With ωB97M-V/SMD//B3LYP-D4, we obtain for the second transition state in the aqueous cleavage of the W-N bond of WO2(OH)-NHWO2OH (a cluster model of the oxidised surface of a nitride of W) by HF (3 further explicit waters, etchant at 1 mol/L, a path on which the metal first binds the new group; at this point: W-N breaks and H transfer) a Wiberg bond index (WBI) for the W-N bond to the departing group of 0.24, an intrinsic atomic orbital partial charge on the central tungsten atom of 2.05 e and a net atomic charge of the leaving N from IAO population analysis of -0.95 e.